Computed values

| crystal | space group | system | functional | ¹³C Fermi contact term a [MHz] | dipolar part of the ¹³C hyperfine interaction, (A∥ − A_iso)/2 [MHz] | N↑ − N↓ in the atom's Voronoi cell [electrons] |
|---|---|---|---|---|---|---|
| 4H-SiC | P63mc | Sc on Si's site, 4H polytype, charge 0, spin 1/2, on the quasi-cubic site of Si, about Cs symmetry, nucleus: C with 4 Si at 1.90 to 1.93 Å, 3.18 Å from the atom with the most spin | PBEsol on HSE06 geometries | 1.06 | 3.84 | 0.037 |